First-principles data

Formula & Symmetry & Theory & Result \\
\hline
monoclinic Cu2InGe & P21/m & DFT-r2SCAN & elastic stiffness constant C46 -4.7 GPa \\
triclinic C16H16CdN6O8 & P-1 & r2SCAN+rVV10 & elastic stiffness constant C11 22.0 GPa; elastic stiffness constant C12 16.4 GPa; elastic stiffness constant C13 19.7 GPa; elastic stiffness constant C22 96.8 GPa; elastic stiffness constant C23 33.3 GPa; elastic stiffness constant C33 44.0 GPa \\